According to r²SCAN+U+rVV10, Cs₃AgCo₂Br₈ (cesium silver cobalt bromide) in P3̄m1, no. 164 has a mean electron mass of 5.80 electron masses. According to r²SCAN+rVV10, C₃₀H₂₈N₂O₄ in P1̄, no. 2 has an energy above hull of 161 meV/atom, a cohesive energy of 5.12 eV/atom and a density of 1.41 g/cm³. According to r2SCAN, Sc2MgZr2 in P-3m1 has an interband ε2 (3 eV) of 11 and an interband ε2 (5 eV) of 5.6. According to r2SCAN, Y2Zn2InAl in Cm has a density of 5.77 g/cm³. According to r2SCAN, LiBa₃Re₂O₉ (lithium barium rhenium oxide) in P3̄m1, no. 164 has a volume of 13 Å³ per atom. At the r2SCAN level, Sr4Pt2Ga3 in C2/m shows a states at the Fermi level of 0.38 per eV per atom. According to r2SCAN, triiron aluminide (Fe₃Al) in Immm, no. 71 has a states at the Fermi level per eV per atom of its element (Fe 3d) of 0.42 and a states at the Fermi level per eV per atom of its element (Al 3p) of 0.21. According to r²SCAN+rVV10, Cs₃Th₂PuSe₆ (cesium thorium plutonium selenide) in C2/m, no. 12 has a mean Bader charge (Cs) of 0.74 e, a mean Bader charge (Th) of 2.12 e, a mean Bader charge (Pu) of 1.50 e and a mean Bader charge (Se) of -1.32 e. At the r2SCAN level, Tb₁₀Mn₁₃C₁₈ (terbium manganese carbide) in I4̄3m, no. 217 shows a nearest neighbours (C–C) of 1.39 Å, a nearest neighbours (Mn–C) of 1.86 Å, a nearest neighbours (Mn–Mn) of 2.25 Å and a nearest neighbours (Tb–C) of 2.51 Å. At the r2SCAN level, Sc4MnPt5 in P4/mmm shows an interband ε2 (0.5 eV) of 62, an interband ε2 (0.75 eV) of 28, an interband ε2 (1 eV) of 15, an interband ε2 (1.25 eV) of 9.0, an interband ε2 (1.5 eV) of 8.5 and an interband ε2 (2 eV) of 7.8. According to r2SCAN, the La-Ir-Pt-Al compound La₂Ir₃PtAl₄ in P4̄m2, no. 115 has a mean Bader charge (La) of 1.62 e, a mean Bader charge (Ir) of -2.89 e, a mean Bader charge (Pt) of -1.99 e and a mean Bader charge (Al) of 1.86 e. According to r²SCAN+rVV10, Mn₃Te₈ (manganese telluride) in R3̄, no. 148 has a field gradient Vzz (Mn) of 1.14 ×10²¹ V/m², a field gradient's asymmetry (Mn) of 0.40, a quadrupole coupling size (Mn) of 9.12 MHz and a highest NQR line (Mn) of 2.65 MHz. According to r2SCAN, Ba7 F8 In2 Se6 in C2/m, no. 12 has a mean Bader basin volume (Ba) of 25.3 Å³, a mean Bader basin volume (In) of 20.2 Å³, a mean Bader basin volume (Se) of 36.7 Å³ and a mean Bader basin volume (F) of 15.0 Å³. At the r²SCAN+rVV10 level, ordered Ba₀.₅Sr₀.₅Sb in P6̄2m, no. 189 shows a gap slope with pressure of -2.8 meV/GPa, a calculated gap slope with log volume of 0.10 eV, a calculated least direct gap slope with log volume of 0.23 eV and a hydrostatic bulk modulus of 33.7 GPa. According to r2SCAN, the La-Ag-In compound La₄AgIn in P2₁/m, no. 11 has a shear modulus of 14.9 GPa, a Young's modulus of 39.7 GPa, a Poisson ratio of 0.33, a density of 6.70 g/cm³, a hydrostatic bulk modulus of 39.6 GPa and a universal anisotropy index of 0.38. According to r2SCAN, the Ta-V-Mo compound Ta₃VMo in C2/m, no. 12 has a calculated band gap with spin-orbit coupling of 0.00 eV.